First-principles data

SrZrGeO5 (C2/c, No. 15) by HSE06 -> volume 14.2 Å³/atom
α-gallium orthoarsenate, neutral point defect V_O by r2SCAN -> change of the net moment by a vacancy 0.00 μB